DFT results

With DFT (PBE), we obtain for Fe3CoPt4Ag4 [Pmm2] a density ρ of 13.10 g/cm³, an avg. NN distance rNN of 2.712 angstrom, a length of lattice vector a of 3.870 angstrom, a b lattice parameter of 3.965 angstrom, a c-axis length of 11.88 angstrom and a mean bond length between the Ag site and its 12 nearest neighbours of 2.806 angstrom.
With DFT (PBEsol), we obtain for Al1 Cd1 [R3̄m] a density ρ of 6.142 g/cm³, an avg. NN distance rNN of 2.945 angstrom, a length of lattice vector a of 2.945 angstrom, a c-axis length of 15.05 angstrom and a mean bond length between the Cd site and its 12 nearest neighbours of 2.988 angstrom.
Calculations on KI [Cmcm] with DFT (r2SCAN) yield a density ρ of 3.276 g/cm³, an avg. NN distance rNN of 3.520 angstrom, a length of lattice vector a of 4.524 angstrom, a b lattice parameter of 13.45 angstrom, a c-axis length of 5.533 angstrom and a mean bond length between the K site and its 9 nearest neighbours of 3.777 angstrom. Experimentally, KI (Fm-3m) has a density of 3.13 g/cm³ (theoretical density).
Calculations on Pb2Zr2SSe5 [Amm2] with DFT (PBE) yield a density ρ of 5.337 g/cm³, an avg. NN distance rNN of 2.676 angstrom, a length of lattice vector a of 6.441 angstrom, a b lattice parameter of 7.250 angstrom, a c-axis length of 13.64 angstrom and a mean bond length between the Pb site and its 12 nearest neighbours of 3.740 angstrom.
Calculations on C1 Nb2 Te1 [Imm2] with DFT (PBEsol) yield a density ρ of 8.406 g/cm³, an avg. NN distance rNN of 2.418 angstrom, a length of lattice vector a of 3.186 angstrom, a b lattice parameter of 3.311 angstrom, a c-axis length of 12.19 angstrom and a mean bond length between the Te site and its 6 nearest neighbours of 2.779 angstrom.
Calculations on SbScSe2Te [R3m] with PBE+D3(BJ) yield a density ρ of 5.729 g/cm³, an avg. NN distance rNN of 2.791 angstrom, a length of lattice vector a of 3.984 angstrom, a c-axis length of 28.61 angstrom and a mean bond length between the Sc site and its 6 nearest neighbours of 2.816 angstrom.
Calculations on HfVO4 [I41md] with DFT (PBE) yield a density ρ of 7.135 g/cm³, an avg. NN distance rNN of 1.952 angstrom, a length of lattice vector a of 6.677 angstrom, a c-axis length of 6.126 angstrom and a mean bond length between the V site and its 6 nearest neighbours of 1.963 angstrom.
With PBE+D3(BJ), we obtain for tantala (Ta₂O₅) [Cmmm] a density ρ of 7.483 g/cm³, an avg. NN distance rNN of 1.943 angstrom, a length of lattice vector a of 3.857 angstrom, a b lattice parameter of 13.11 angstrom, a c-axis length of 3.880 angstrom and a mean bond length between the Ta site and its 5 nearest neighbours of 1.956 angstrom. Measurements on Ta2O5 (phase not stated) find a density of 8.2 g/cm³ (given as specific gravity).